Computed values

formula & space group & case & functional & remark & result & expt. \\
\hline
LaAgOSe & P4/nmm & As on Se's site & the study of a defect (r²SCAN, against HSE06's band edges) & - & defect's formation energy in mid-gap, under the growth that favours it 0.71 eV & - \\
TaHf2Mg2Na & P-6m2 & - & DFT-r2SCAN & - & density 7.42 g/cm³; energy above competing phases 170 meV/atom; cohesive energy 4.03 eV/atom; states at Fermi level 0.60 per eV per atom & - \\
AlB12C6N10 & Pmm2 & - & DFT-r2SCAN & - & shear modulus 93 GPa; Young's modulus 226 GPa & - \\
TlBiS2 & R-3m & - & DFT-r2SCAN & - & formation energy -0.50 eV per atom & - \\
pyrochlore Os2Pb2O7 & - & neutral oxygen vacancy defect, in the oxygen-rich limit & DFT-r2SCAN & - & formation energy -1.82 eV & - \\
TiMgO2 (10-10) surface & P-6m2 & - & DFT-r2SCAN & may be polar & surface energy 1.45 J/m² & - \\
Ta3S4 & P3m1 & - & r²SCAN+rVV10 & - & volume 16.9 Å³ per atom & - \\
AlTlO2 & Pna21 & - & DFT-r2SCAN & - & magnetic moment 0.00 μB per atom & - \\
YNb3O6 & P6322 & - & DFT-r2SCAN & - & bulk modulus 169 GPa & - \\
Ru4Ta4HfMg5Na2 & P4mm & - & DFT-r2SCAN & - & flatness of the equilibrium shape 5.08; mean surface energy of the equilibrium shape 0.65 J/m²; formation energy of a 5 nm particle -0.105 eV per atom; sphericity of the equilibrium shape 0.61 & - \\
orthorhombic Ni2Si & - & - & DFT-r2SCAN & - & formation energy -0.53 eV per atom & formation enthalpy -132 kJ/mol (anti-PbCl2 type, low-temperature form, 298 K) \\
VNbO4 & P21/c & - & r²SCAN+U & - & volume 10.8 Å³ per atom & - \\
Sn4CuNi2CoLi4 & P21/m & - & DFT-r2SCAN & - & volume 15.7 Å³ per atom & - \\
r-BN & R3m & - & r²SCAN+rVV10 & - & density 2.34 g/cm³; energy above competing phases -1229 meV/atom; cohesive energy 6.96 eV/atom & density 2.25 g/cm³ (rhombohedral); BN (phase not stated): cohesive energy 6.68 eV per atom (tetrahedrally bonded form) \\
ScZnTlSe3 & Cmcm & - & DFT-HSE06 & - & computed least direct gap 2.54 eV; computed band gap with spin-orbit coupling 2.16 eV; density 5.94 g/cm³ & - \\
Al7Cu24Sc & Fm-3m & - & DFT-r2SCAN & - & volume 12.3 Å³ per atom & - \\
SnIn4Mg & P-6m2 & - & r²SCAN+rVV10 & with most of the surface rearranged & elongation of the equilibrium shape 1; flatness of the equilibrium shape 1.09; mean surface energy of the equilibrium shape 0.50 J/m²; formation energy of a 5 nm particle 0.122 eV per atom; sphericity of the equilibrium shape 0.94; share of the equilibrium shape on {0001} 20 % & - \\
PdCa2O3 & Immm & - & DFT-r2SCAN & - & magnetic moment 0.00 μB per atom & - \\
V2Ba2O5 & P4/mmm & - & DFT-r2SCAN & - & formation energy -2.77 eV per atom & - \\
MgZrN2 & R-3m & - & DFT-r2SCAN & - & density 5.20 g/cm³; cohesive energy 5.84 eV/atom & - \\
cubic TiSrO3 & Pm-3m & - & RPA on RPBE's orbitals, for r²SCAN's lowest face & - & surface energy by the RPA 1.25 J/m² & - \\
Zr10Hf5YO29F & P1 & - & DFT-r2SCAN & - & computed least direct gap 1.22 eV & - \\
SnHfO4 & Pmmm & - & DFT-HSE06 & - & computed band gap 3.31 eV & - \\
Li3AsO4 (010) surface & Pmn21 & - & r²SCAN+rVV10 & - & surface energy 0.65 J/m² & - \\
Ba2Ta2O7 & I4/mmm & - & r²SCAN+rVV10 & - & density 7.34 g/cm³; energy above competing phases 145 meV/atom; cohesive energy 6.96 eV/atom & - \\
Ta52AlSe27 & I4 & - & r²SCAN+D4 & - & magnetic moment 0.00 μB per atom & - \\
W4V2O17 & P-1 & - & DFT-r2SCAN & - & computed least direct gap 2.54 eV & - \\
NbBa3RbO6 & R-3c & elements: metals & DFT-r2SCAN & - & energy of the cheapest swap of two unlike atoms 0.38 eV & - \\
W2Os & P42/mnm & - & DFT-r2SCAN & - & volume 15.4 Å³ per atom & - \\
MoBaS4 & C2/m & - & DFT-HSE06 & - & computed band gap 1.64 eV & - \\
In14Ge6TeS28 & P-1 & - & DFT-r2SCAN & - & shear modulus 19 GPa; Young's modulus 47 GPa & - \\
ThAl2SrO6 & I-42m & - & DFT-r2SCAN & - & density 7.27 g/cm³; cohesive energy 6.72 eV/atom & - \\